crystal; space group; system; method; remark; result
m-ZrO₂; -; Zr-site Pt, charge -1, spin 1/2, about C1 symmetry, nucleus: O with 3 Zr at 2.08 to 2.19 Å and 1 Pt at 2.29 Å, 2.29 Å from the atom with the most spin; HSE; this charge is never the stable one; net p-electron spin within the atom's projector augmented-wave sphere 0.081 electrons
alpha-Al2O3; R-3c; C on Al's site next to Ca on Al's site, charge -3, spin 1/2, about C1 symmetry, nucleus: O with 4 Al at 1.85 to 1.99 Å, 2.39 Å from the atom with the most spin; HSE; -; net p-electron spin within the atom's projector augmented-wave sphere 0.022 electrons
MgO; Fm-3m; Ga on Mg's site next to N on O's site, charge +1, spin 1/2, about C2v symmetry, nucleus: N with 1 Ga at 1.99 Å and 5 Mg at 2.17 to 2.22 Å, part of the defect and with the most spin; HSE; -; net p-electron spin within the atom's projector augmented-wave sphere 0.509 electrons
HfSiO₄; I4₁/amd, tetragonal; La–H complex (La_Hf–Hᵢ), charge -1, spin 1/2, about C1 symmetry, nucleus: O with 1 Si at 1.63 Å, 1 Hf at 2.11 Å and 1 La at 2.50 Å, 1.91 Å from the atom with the most spin; HSE; this charge is never the stable one; net p-electron spin within the atom's projector augmented-wave sphere 0.130 electrons
A-La₂O₃; -; La-site Cr, charge -2, spin 5/2, about C1 symmetry, nucleus: O with 5 La at 2.42 to 2.80 Å, 3.0 Å from the atom with the most spin; HSE; "this charge is never the stable one; the ground state is unsure"; net p-electron spin within the atom's projector augmented-wave sphere 0.028 electrons
monoclinic HfO₂; P2₁/c, monoclinic; Lu–Sn complex (Lu_Hf–Sn_Hf), charge +1, spin 1, about C1 symmetry, nucleus: O with 3 Hf at 2.05 to 2.21 Å, 2.58 Å from the atom with the most spin; HSE; -; net p-electron spin within the atom's projector augmented-wave sphere 0.089 electrons
rutile TiO₂; -; Mg–H complex (Mg_Ti–Hᵢ), charge 0, spin 1/2, about C1 symmetry, nucleus: Ti with 6 O at 1.84 to 2.09 Å, 2.09 Å from the atom with the most spin; HSE; this charge is never the stable one; "net p-electron spin within the atom's projector augmented-wave sphere -0.003 electrons; d contribution to the site's PAW-sphere spin magnetisation -0.017 electrons"
h-BN; P6₃/mmc, hexagonal; Si–vacancy complex (Si_B–V_B), at the measured lattice, charge -1, spin 1/2, about C1 symmetry, nucleus: N with 2 B at 1.39 Å, 2.61 Å from the atom with the most spin; HSE; -; net p-electron spin within the atom's projector augmented-wave sphere 0.185 electrons
β-Ga2O3; C2/m; F on O's site next to Ti on Ga's site, charge +1, spin 1/2, on the O site with 3 Ga at a mean 1.91 Å and the Ga site with 6 O at a mean 2.00 Å, about C1 symmetry, nucleus: O with 2 Ga at 1.83 to 1.93 Å and 1 Ti at 1.99 Å, 1.99 Å from the atom with the most spin; HSE; -; net p-electron spin within the atom's projector augmented-wave sphere -0.001 electrons
wurtzite ZnO; P63mc; N on O's site next to Na on Zn's site, charge +2, spin 1, about C1 symmetry, nucleus: O with 1 N at 1.25 Å, 1 Zn at 2.11 Å and 1 Na at 2.21 Å, 1.25 Å from the atom with the most spin; HSE; -; net p-electron spin within the atom's projector augmented-wave sphere 0.494 electrons
β-Si₃N₄; P6₃/m, hexagonal; Hf–Mg complex (Hf_Si–Mg_Si), charge -1, spin 1/2, about Cs symmetry, nucleus: N with 3 Si at 1.72 to 1.74 Å, 2.73 Å from the atom with the most spin, mean of 2 alike; HSE; -; net p-electron spin within the atom's projector augmented-wave sphere 0.014 electrons
ZrHfO₄; Pc, monoclinic; N–Sr complex (N_O–Sr_Hf), polar orthorhombic phase, Hf and Zr in alternate (001) planes, charge +2, spin 1/2, on the O site with 2 Hf and 1 Zr at a mean 2.11 Å, about C1 symmetry, nucleus: N with 2 O at 1.32 to 1.35 Å, 1 Zr at 2.23 Å, 1 Sr at 2.53 Å and 1 Hf at 2.65 Å, part of the defect and with the most spin; HSE; -; net p-electron spin within the atom's projector augmented-wave sphere 0.410 electrons